Ti₈Al₄C₃N (P2/m) by r2SCAN meta-GGA => D(E) averaged from about 0.4 eV below to about 0.4 eV above EF 0.380 states/eV per atom
U4Re7Si6 (Im-3m), Ga substituting for Si, 1 in 12 by MS-B86bl => D(E) averaged from about 0.4 eV below to about 0.4 eV above EF 0.861 states/eV per atom
Y₅Ge₃ (Fmmm), point defect In_Ge (9-fold site), sublattice concentration 1/12 by HSE06 hybrid DFT => D(E) averaged from about 0.4 eV below to about 0.4 eV above EF 0.690 states/eV per atom
Ti2MoC2Si (P3m1), Ge substituting for Si (6-fold site), 1 in 8 by HSE12s => D(E) averaged from about 0.4 eV below to about 0.4 eV above EF 0.313 states/eV per atom
Li₂ZrCoCu₂Al₃ (Amm2) by DFT-LDA => D(E) averaged from about 0.4 eV below to about 0.4 eV above EF 0.562 states/eV per atom
Li8Pb3 (C2/m), Ge substituting for Pb (14-fold site), 1 in 9 by r2SCAN meta-GGA => D(E) averaged from about 0.4 eV below to about 0.4 eV above EF 0.218 states/eV per atom
PdZrWSe₆, two-dimensional crystal by N12-SX => D(E) averaged from about 0.4 eV below to about 0.4 eV above EF 0.147 states/eV per atom
Ag₄CuNi₄ (C2/m) by r2SCAN meta-GGA => D(E) averaged from about 0.4 eV below to about 0.4 eV above EF 0.683 states/eV per atom, spin polarization ratio near the Fermi energy -55.22 %, max. atomic spin moment ms 0.665 μ_B, enthalpy of mixing ΔH_mix from the C2/m end members Ag₄Cu₅ and Ag₄Ni₅ 12.90 meV atom⁻¹
Ba₂MgCu₃As₄ (P-4m2) by DFT (PBEsol) => D(E) averaged from about 0.4 eV below to about 0.4 eV above EF 0.218 states/eV per atom
Mo₃VS₆Se₂ (P-6m2), point defect Mo_S⁰ (site 2 of 3), 36-site supercell by rVV10 (remark: doubtful: the moment doesn't fit the electron count, so bands are partly filled on this k-mesh) => D(E) averaged from about 0.4 eV below to about 0.4 eV above EF 0.288 states/eV per atom, spin polarization ratio near the Fermi energy 21.63 %, total magnetization of the cell 4.771 μ_B, max. atomic spin moment ms 1.640 μ_B
SrWGaO₅ (C2/c), point defect Ta_W, sublattice concentration 1/4 by r2SCAN meta-GGA => D(E) averaged from about 0.4 eV below to about 0.4 eV above EF 0.264 states/eV per atom
W₅Si₃ (pentatungsten trisilicide) (C2/c), point defect In_W (6-fold site), sublattice concentration 1/20 by DFT (PBEsol) => D(E) averaged from about 0.4 eV below to about 0.4 eV above EF 0.584 states/eV per atom
Mg2Ir5GaB2 (P4/mbm), Co substituting for Ir (4-fold site), 1 in 20 by r2SCAN meta-GGA (remark: doubtful) => D(E) averaged from about 0.4 eV below to about 0.4 eV above EF 0.282 states/eV per atom
HfTi₂VSi₈ (P1), point defect v_Si⁰ (next to 2 Hf, 2 Si and 4 Ti), 36-site supercell by r²SCAN+SOC => D(E) averaged from about 0.4 eV below to about 0.4 eV above EF 0.322 states/eV per atom
Cr2NiB2 (Immm), Co substituting for Ni, 1 in 7 by HSE06 hybrid DFT => D(E) averaged from about 0.4 eV below to about 0.4 eV above EF 0.351 states/eV per atom
Pd₃AuSn₂Sb₆ (R-3) by HSE06 hybrid DFT => D(E) averaged from about 0.4 eV below to about 0.4 eV above EF 0.384 states/eV per atom